Calculated properties

With r2SCAN, we obtain for orthorhombic silver metasilicate in Cmc2_1 a r2SCAN electronic dielectric constant of 4.29. Calculations on SrMg(TeO3)2 in P21/c with r2SCAN yield a r2SCAN electronic dielectric constant of 3.72. With r2SCAN, we obtain for tetragonal Ga2AuNaTe4 in I-4 a r2SCAN electronic dielectric constant of 9.73. Calculations on stannite-type GaZn2CuSe4 with r2SCAN yield a r2SCAN electronic dielectric constant of 7.62. With r2SCAN, we obtain for NdLuSc2O6 in Pmn21 a r2SCAN electronic dielectric constant of 4.46. Calculations on trigonal AlMgLiF6 in P321 with r2SCAN yield a r2SCAN electronic dielectric constant of 1.97. In experiments on ZnS (phase not stated), the electronic permittivity is 5.1 (from n squared). With r2SCAN, we obtain for wurtzite ZnS in P63mc a r2SCAN electronic dielectric constant of 5.38. Calculations on orthorhombic Zn2SiS2 in Imm2 with r2SCAN yield a r2SCAN electronic dielectric constant of 6.91. Calculations on orthorhombic Li2GeSe3 in Amm2 with r2SCAN yield a r2SCAN electronic dielectric constant of 6.12. Calculations on CaPtO2 in C2/m with r2SCAN yield a r2SCAN electronic dielectric constant of 5.30. Calculations on monoclinic SbBO6Te in P2_1 with r2SCAN yield a r2SCAN electronic dielectric constant of 3.71. Calculations on cubic ordered AlSb0.75As0.25 in P-43m with r2SCAN yield a r2SCAN electronic dielectric constant of 9.79. With r2SCAN, we obtain for orthorhombic germanium(IV) sulfide in Cmc2_1 a r2SCAN electronic dielectric constant of 5.36. With r2SCAN, we obtain for rhombohedral InAuMgS3 in R3m a r2SCAN electronic dielectric constant of 5.51. With r2SCAN, we obtain for monoclinic KAsS2 in C2/c a r2SCAN electronic dielectric constant of 5.17. With r2SCAN, we obtain for LaGeSbO6 in P312 a r2SCAN electronic dielectric constant of 3.69.